Formula; Symmetry; Method; Lowest zone-center optical phonon frequency (negative if imaginary) [cm^-1]
cubic TiNbMn4 intermetallic; #216; MACE-MPA-0 (machine-learned potential); 98.23
ScHfTaO6; P-31c; SevenNet-0 (machine-learned potential); 47.98
tetragonal Mg4IrCu3 intermetallic; #123; PBEsol; 31.34
Ir8Pt; I4/mmm; PBEsol; 119.8
AuIn2SnBi; P3m1; PET-OMat-S (machine-learned potential); 46.59
rhombohedral Co3PtCu3 intermetallic; #160; SevenNet-l3i5 (machine-learned potential); 42.43
rhombohedral niobium chromium germanide Nb3Cr3Ge2; #155; PET-OMat-S (machine-learned potential); 128.4
cubic ordered Hf0.25Zr0.75CoPtIn; #215; PBEsol; 56.66